Calculated properties

Task: estimate the r²SCAN+rVV10//rev-vdW-DF2 result for N2H4* → NH2NH* + H* on Ir(211) at a MeCp precoverage of 1.6 nm⁻² (1.82 nm² of surface per periodic cell) (remark: the same calculation in rev-vdW-DF2 missed its lab check on clean surfaces' barriers; any barrier to entering the layer is left out).
Answer: apparent activation energy relative to the gas-phase reactant -1.31 eV

Task: estimate the rev-vdW-DF2 result for the reaction (CH3)2NNH2* → CH3N(CH2)NH2* + H* on Mo(110) precovered with 2.3 (EtCp) per nm² (1.75 nm² cell) (remark: this method missed its lab check on clean surfaces' barriers; any barrier to entering the layer is left out).
Answer: apparent activation energy relative to the gas-phase reactant -0.12 eV

Task: estimate the RPBE//rev-vdW-DF2 result for CH3CH2OH* dissociation to CH2CH2OH* + H* on PF3/Rh(111) with 3.0 PF3 species/nm² (1.01 nm² of surface per periodic cell) (remark: any barrier to entering the layer is left out).
Answer: apparent activation energy relative to the gas-phase reactant 1.05 eV

Q: What does optB88-vdW//rev-vdW-DF2 give for the reaction HCOOH* → HCO* + OH* on Ru(0001) precovered with 1.3 dmbd per nm² (1.59 nm² cell, dmbd: 2,3-dimethylbutadiene) (remark: the same calculation in rev-vdW-DF2 missed its lab check on clean surfaces' barriers; any barrier to entering the layer is left out)?
A: The apparent activation energy relative to the gas-phase reactant is -0.68 eV.